compound  space group  case  functional  remark  result
Y3NbO7  C2221  neutral Nb vacancy, 44-atom cell  ωB97X  -  theoretical energy of the lowest unoccupied state relative to the highest occupied state 4.832 eV; net spin magnetic moment per cell 5 Bohr magnetons; largest atomic spin magnetic moment 0.892 Bohr magnetons
NbAuAl(110) surface  I4mm  8.4 Å thin film  r2SCAN  -  E_surf 1.59 J/m2
CsK2Br3  Immm  (010) surface, 10.3 Å film  PBEsol  -  IP 5.83 eV
LaOH  F4̄3m  neutral vacancy on the oxygen sublattice, 24-site supercell  HSE06  -  theoretical max. energy gap near EF 3.296 eV; theoretical energy of the lowest unoccupied state relative to the highest occupied state 0.121 eV
ScAgF₄(010) surface  P2₁/c  12.9 Å thin film  HISS  doubtful: it includes the strain energy of another functional's geometry  E_surf 0.56 J/m2
La₇Bi₂SbN₂  I4/mmm  neutral vacancy on the lanthanum sublattice (site 3 of 3), 24-site supercell  HSE06  -  near-Fermi-level density of states (DOS, window half-width ≈ 0.4 eV) 0.571 states/eV per atom
ScAlN₂  Pm  neutral vacancy on the aluminum sublattice (site 1 of 4), 32-site supercell  r2SCAN  doubtful  average nearest-neighbor outward relaxation at the defect site 0.222 Å; maximum displacement of a host atom from its unrelaxed position 0.313 Å
InGaS₂(001) surface  C2/c  11.9 Å thin film  HSE06  -  IP 5.30 eV
UPS(100) surface  P4/nmm  9.3 Å thin film  PBEsol+D4  -  vacuum work function 3.59 eV
MgMnPd6  I4mm  -  PBEsol  -  polycrystalline transverse sound velocity 2.400 km/s; θD from the mean sound velocity 328.1 K
HfTi5C3  C2/m  neutral C vacancy (site 2 of 4), 36-atom cell, from the pure elements  r2SCAN  -  formation enthalpy 2.71 eV
ScPdSn  P-62m  -  MS2  -  atomic volume 19.2 Å3/atom
W2C  P-31m  (11-20) surface, 10.4 Å film  r2SCAN  -  average distance from each atom to its closest neighbor 2.076 Å; z_max − z_min of the slab's atomic positions 9.000 Å; min. internuclear distance 2.036 Å
Hf₃N(112̄0) surface  P6₃22  8.3 Å thin film  HSE06  -  near-Fermi-level density of states (DOS, window half-width ≈ 0.2 eV) 0.673 states/eV per atom
Ga₃AlP₃Sb  R3m  neutral vacancy on the phosphorus sublattice (next to 4 Ga), 32-atom cell, μi = μi(pure element)  LDA  doubtful: it includes the strain energy of another functional's geometry  formation enthalpy 2.22 eV
RuPtNi2Al4  P4mm  neutral Al vacancy (next to 6 Al, 4 Ni and 4 Pt), 32-atom cell  vdW-DF-cx  -  near-Fermi-level density of states (DOS, window half-width ≈ 0.4 eV) 0.394 states/eV per atom
InGa₅P₂As₄  Pmm2  mercury incorporated on the gallium sublattice (site 1 of 5), 1 in every 10 substituted  HSE06  -  theoretical max. energy gap near EF 1.111 eV; theoretical energy of the lowest unoccupied state relative to the highest occupied state 0.000 eV
SrGeN₂  I4̄2d  -  HSE06  -  theoretical electronic band gap 4.03 eV
CsKOs2F12  R-3m  -  r2SCAN  -  magnetic moment per atom 0.38 μB per atom
Co3Ga2Ge  Cmmm  neutral Ge vacancy, 24-atom cell  PBEsol  doubtful  net spin magnetic moment per cell 0.456 Bohr magnetons
BaPd2Sb2  -  (100) film, about 7 Å thick, with Cu for the outermost Pd  optB88-vdW  doubtful  near-Fermi-level density of states (DOS, window half-width ≈ 0.2 eV) 0.488 states/eV per atom
TaNbRu3  Cmcm  -  LDA  doubtful: it includes the strain energy of another functional's geometry  ΔHf -0.09 eV per atom
TiPt5P  P4/mmm  neutral Ti-on-P antisite, 28-atom cell, from the pure elements  MACE-MPA-0 (machine-learned potential)  -  formation enthalpy -0.33 eV
RhGaO₄(110) surface  I4₁md  11.2 Å thin film  PBEsol  -  vacuum work function 7.15 eV
Y₈Al  I4/mmm  -  PBEsol  -  near-Fermi-level density of states (DOS, window half-width ≈ 0.2 eV) 1.626 states/eV per atom; GH 21.73 GPa; Young's modulus (Voigt–Reuss–Hill average) 56.09 GPa; single-crystal elastic constant C11 75.97 GPa; single-crystal elastic constant C12 19.12 GPa; single-crystal elastic constant C13 37.79 GPa
Bi5Sb3O14  P-1  -  r2SCAN  doubtful: the cell and its end members may not have kept one structure  energy of mixing ΔE_mix (reference states: Bi₄O₇ and Sb₄O₇, both in space group P1̄) -43.88 meV/atom
GeSi6C6Sn  Cm  neutral Sn interstitial, 28-atom cell, from the pure elements  r2SCAN  -  formation enthalpy 9.88 eV
ZrTa2Nb3  P4/mmm  neutral N interstitial, 24-atom cell, from the pure elements  r2SCAN  -  formation enthalpy -3.68 eV
Ga₃AlN₂P₂  R3m  -  r2SCAN+SOC  -  theoretical electronic band gap 0.00 eV
Rh₂Pt₉Au  P4/mmm  zinc incorporated on the rhodium sublattice, 1 in every 4 substituted  PBEsol  -  near-Fermi-level density of states (DOS, window half-width ≈ 0.4 eV) 1.338 states/eV per atom
RuCo₄Ni₂(100) surface  I4mm  6.3 Å thin film  PBEsol  doubtful: the cells may differ in a second way, such as a distortion that only some of them made, so their differences needn't come from the stated change  magnetic moment per atom 1.20 μB per atom
A15 V₃Co  -  aluminum incorporated on the vanadium sublattice, 1 in every 24 substituted  BEEF-vdW  -  near-Fermi-level density of states (DOS, window half-width ≈ 0.4 eV) 1.064 states/eV per atom